First-principles data

Task: estimate the r²SCAN result for an orthorhombic La3Co4Si4(114) slab [Immm, orthorhombic].
Answer: surface energy 1.24 J/m2

Task: estimate the r²SCAN result for La3IrPt [C2/m].
Answer: bulk modulus 56 GPa

Q: What does r²SCAN give for a monoclinic Cu5Si2(112) slab [C2/m, monoclinic] (slab: large)?
A: The adsorption energy of H by r2SCAN is -0.34 eV, the adsorption energy of O by r2SCAN is -0.14 eV and the adsorption energy of H less that of O by r2SCAN is -0.20 eV.

Task: estimate the G0W0 with the Wannier-Mott model (from r²SCAN) result for LaAuS2 [Pnnm] (remark: with the binding by the Wannier-Mott model).
Answer: energy of the lowest direct exciton by G0W0 and the Bethe-Salpeter equation 2.48 eV

Q: What does r²SCAN give for an orthorhombic ZnHfN2(120) slab [Pna2_1, orthorhombic]?
A: The surface energy is 1.83 J/m2.

Task: estimate the r²SCAN+rVV10 result for tetragonal KTlGeTe5 [I4/mcm, tetragonal].
Answer: volume 32.8 Å³/atom

Q: What does r²SCAN+rVV10 give for orthorhombic LaMg5Ga2 [Immm, orthorhombic]?
A: The density is 3.63 g/cm³, the energy above competing phases is 32 meV/atom, the cohesive energy is 2.71 eV/atom and the states at Fermi level is 0.35 per eV per atom.

Task: estimate the r²SCAN result for MoPt2-type VNi2.
Answer: elongation of the equilibrium shape 1.006, flatness of the equilibrium shape 1.09, mean surface energy of the equilibrium shape 2.78 J/m², formation energy of a 5 nm particle 0.019 eV per atom and sphericity of the equilibrium shape 0.94